| formula | space group | functional | remark | energy of formation [eV per atom] |
|---|---|---|---|---|
| NbHfAs | P4/nmm | DFT (r2SCAN) | - | -0.80 |
| Ge2STeSe2 | Cm | RPA@r2SCAN | doubtful: it includes the strain energy of another functional's geometry | -0.21 |
| ZnCdMg2O4 | P-4m2 | revTPSS | doubtful: it includes the strain energy of another functional's geometry | -1.89 |
| AlAgAu2 | P4/mmm | DFT (PBEsol) | - | -0.27 |
| InSc2Al | Cmcm | hybrid DFT (HSE06) | - | -0.46 |
| WMoSr2O6 | P-1 | hybrid DFT (HSE06) | - | -2.35 |
| Al9WNbHf | Fmm2 | SG4 | doubtful: it includes the strain energy of another functional's geometry | -0.32 |
| In4CaSb2 | R-3m | DFT (PBEsol) | - | -0.17 |